Computed values

D019 InTi3 (0001), 7.1 Å thick film by GGA-PBEsol => density of states within about 0.2 eV of the Fermi level 2.192 states/eV per atom
ordered W0.5Mo0.5Se2 (No. 51), 2D form, 2 ML by PBE0@PBE => electron affinity 3.23 eV
NbHf6N7 (No. 166), oxygen-for-nitrogen substitution (site 2 of 4), doped with 14.3% oxygen by r²SCAN (remark: doubtful: the average over energy may be far from the value at the Fermi level itself, and can even change the other way) => density of states within about 0.4 eV of the Fermi level 0.321 states/eV per atom
CrMgPBr (No. 25) by GGA-PBEsol => lattice constant a 3.786 Å, lattice constant b 4.397 Å, lattice constant c 5.839 Å, density 3.198 g/cm³, mean distance to the nearest neighbour 2.440 Å, mean distance from Br to its 4 nearest neighbours 2.673 Å